Computed values

| crystal | space group | method | interband ε2 (0.5 eV) | interband ε2 (0.75 eV) | interband ε2 (1 eV) | interband ε2 (1.25 eV) | interband ε2 (1.5 eV) | interband ε2 (2 eV) |
|---|---|---|---|---|---|---|---|---|
| La5NiAu2 | Pbam | r²SCAN | 98 | 63 | 41 | 30 | 25 | 18 |